Calculated properties

## GeSe in non-crystalline form, reaction Ge-Se + HF → Ge-F + H-Se of one molecule with one Ge-Se bond, site selected as typical, Ge–Se distance 2.4 Å, first shell of 4 Se for the attacked Ge and 2 Ge for the leaving Se, Ge–Se–Ge = 98°
r2SCAN+rVV10 results
remark: barely checked against measurements; a learned potential made the glass; probably about 0.2 eV too low, to judge by coupled cluster on molecules; the highest of 2 saddles
transition-state energy (relative to the free gas and the empty glass): 1.10 eV
activation barrier (from the molecule's lowest state beside the bond): 1.35 eV